DFT results

[HSE06-D3(BJ)//r2SCAN+rVV10] a-Si₃N₄ surface at coverages of 4.3 nm⁻² for NH₂ and 4.3 nm⁻² for NH, etch step (*N)2SiF2 + H2O(g) → (*N)SiF2(OH) + *NH (H2O breaking the Si-N back bond; once the site has reacted with 1 HF), Si site, starting coordination 2 F (1.59, 1.61 Å) + 2 N (1.73, 1.75 Å), rupture of the 1.73 Å bond, lateral cell area 1.16 nm² (remark: one patch of a glass that a learned potential made; one site of one small amorphous model; the surface is metastable, as it has a lower form): calculated pre-reaction bandgap of the thin slab with surface states = 4.71 eV, slab HOMO energy vs. vacuum before the reaction step = -5.53 eV, lowest unoccupied level of the slab relative to the vacuum level before reaction = -0.82 eV, calculated thin-slab bandgap (transition state, surface states included) = 4.65 eV
[r2SCAN+rVV10] α-cristobalite SiO₂(101) surface with a coverage of 4.9 F/nm², etch step (*O)SiF3 + HF(g) + H2O(g) → *OH + H2O(g) + SiF4(g) (HF breaking the last Si-O back bond, with H2O as the proton's relay; once the site has reacted with 2 HF), 1.63 nm² surface cell: calculated pre-reaction bandgap of the thin slab with surface states = 6.90 eV, calculated E_LUMO − E_HOMO of the reacted thin slab (surface states counted, any gas product removed) = 6.77 eV
[HSE06-D3(BJ)//r2SCAN+rVV10] silicon (100) surface in the 2×1 reconstruction with one hydrogen atom at each end of every dimer, etch step (*Si)2(*SiH)Si(CH3) + H2O(g) → (*Si)2Si(CH3)(OH) + *SiH2 (H2O breaking the Si-Si dimer bond), 1.18 nm² surface cell (remark: its k-points omit Γ, so the gap may be too wide): calculated pre-reaction bandgap of the thin slab with surface states = 2.11 eV, slab HOMO energy vs. vacuum before the reaction step = -5.35 eV, lowest unoccupied level of the slab relative to the vacuum level before reaction = -3.24 eV, calculated thin-slab bandgap (transition state, surface states included) = 2.09 eV, calculated post-reaction thin-slab bandgap (products adsorbed, surface states included) = 2.15 eV
[HSE06-D3(BJ)//r2SCAN+rVV10] amorphous Si₂N₂O with NH₂, OH and NH surface densities of 1.7, 3.4 and 3.4 nm⁻², respectively, etch step (*NH)2(*O)SiF + HF(g) → (*NH)(*O)SiF2 + *NH2 (HF breaking the Si-N back bond), reactant geometry at the Si center: r(Si-F) = 1.59 Å, r(Si-O) = 1.64 Å, r(Si-N) = 1.69, 1.71 Å, the 1.71 Å bond dissociates, in-plane cell area 1.18 nm² (remark: its edge-sharing tetrahedra may be unusually reactive; one patch of a glass that a learned potential made; one site of one small amorphous model; the surface is metastable, as it has a lower form): calculated post-reaction thin-slab bandgap (products adsorbed, surface states included) = 5.18 eV
[HSE06-D3(BJ)//r2SCAN+rVV10] clean amorphous InGaZnO₄ surface, reaction H2 → H* + H* (dissociative adsorption), 1.16 nm² supercell (remark: one patch of a glass that a learned potential made): calculated pre-reaction bandgap of the thin slab with surface states included = 2.99 eV, slab HOMO energy vs. vacuum before reaction = -8.03 eV, slab LUMO energy relative to vacuum before the reaction step = -5.04 eV, calculated electronic gap of the thin slab model with its surface states in the TS structure = 3.06 eV
[HSE06-D3(BJ)//r2SCAN+rVV10] H-terminated Si₀.₅Ge₀.₅(100)-(2×1) with one H per dimer atom, etch step (*Ge)2(*SiH)GeH + NF2(g) → (*Ge)2(*SiH)Ge• + NHF2(g) (NF2• taking H), 1.22 nm² surface cell (remark: its k-points omit Γ, so the gap may be too wide; one random arrangement of the alloy): calculated pre-reaction bandgap of the thin slab with surface states = 2.07 eV, slab HOMO energy vs. vacuum before the reaction step = -5.27 eV, lowest unoccupied level of the slab relative to the vacuum level before reaction = -3.20 eV, calculated thin-slab bandgap (transition state, surface states included) = 1.24 eV, calculated E_LUMO − E_HOMO of the reacted thin slab (surface states counted, any gas product removed) = 1.23 eV, highest occupied energy level of the slab relative to vacuum after the reaction step and removal of any gaseous product = -5.14 eV
[r2SCAN+rVV10] fluorinated α-Al2O3(1-102), with 8.2 terminal F and 8.2 bridging F per nm², etch step *AlF3 + HCl(g) → *AlF3-Cl + H (on 1 O) (HCl splitting its H-Cl bond), 1.22 nm² surface cell (remark: the surface is metastable, as it has a lower form): calculated pre-reaction bandgap of the thin slab with surface states = 6.23 eV
[HSE06-D3(BJ)//r2SCAN+rVV10] clean Si(001)-2×1, strained by −1.5% in its plane, neutral C atom on Si's site, 2.29 nm² supercell (remark: its k-points omit Γ, so the gap may be too wide): calculated gap of the thin slab with its surface states (with C in the fourth atomic layer (between the dimer rows)) = 1.00 eV, highest occupied level of the slab (with C in the fourth atomic layer (between the dimer rows), relative to vacuum) = -5.47 eV, lowest unoccupied level of the slab (with C in the fourth atomic layer (between the dimer rows), relative to vacuum) = -4.48 eV, calculated gap of the thin slab with its surface states (with C in the fourth atomic layer (under a dimer row)) = 0.98 eV, highest occupied level of the slab (with C in the fourth atomic layer (under a dimer row), relative to vacuum) = -5.49 eV, lowest unoccupied level of the slab (with C in the fourth atomic layer (under a dimer row), relative to vacuum) = -4.51 eV
[HSE06-D3(BJ)//r2SCAN+rVV10] germanium (100) surface in the 2×1 reconstruction with one fluorine atom at each end of every dimer, etch step (*Ge)2GeF2 + HF(g) → (*Ge)GeF3 + *GeH (HF breaking the Ge-Ge back bond; once the site has reacted with 1 F2), 1.28 nm² surface cell (remark: its k-points omit Γ, so the gap may be too wide): calculated pre-reaction bandgap of the thin slab with surface states = 1.75 eV, slab HOMO energy vs. vacuum before the reaction step = -7.62 eV, lowest unoccupied level of the slab relative to the vacuum level before reaction = -5.87 eV, calculated thin-slab bandgap (transition state, surface states included) = 1.56 eV, calculated post-reaction thin-slab bandgap (products adsorbed, surface states included) = 1.84 eV
[HSE06-D3(BJ)//r2SCAN+rVV10] hydroxylated monoclinic ZrO2(-111), with 4.5 bridging OH per nm², etch step HBr(g) → Br (on 1 Zr) + H (on 1 O) (HBr splitting its H-Br bond, starting over Zr and O), 1.33 nm² surface cell: calculated pre-reaction bandgap of the thin slab with surface states = 5.54 eV, slab HOMO energy vs. vacuum before the reaction step = -7.23 eV, lowest unoccupied level of the slab relative to the vacuum level before reaction = -1.69 eV, calculated post-reaction thin-slab bandgap (products adsorbed, surface states included) = 5.08 eV
[HSE06-D3(BJ)//r2SCAN+rVV10] clean AlN(0001)-2×2 with Al adatoms, reaction SiH4(g) → SiH3* + H* (dissociative adsorption; SiH3 goes to the Al adatom and H to the Al rest atom) at an adatom and the nearest rest atom (bare Al and bare Al), 1.00 nm² cell (remark: its k-points omit Γ, so the gap may be too wide): calculated pre-reaction bandgap of the thin slab with surface states included = 1.88 eV, slab HOMO energy vs. vacuum before reaction = -4.66 eV, slab LUMO energy relative to vacuum before the reaction step = -2.78 eV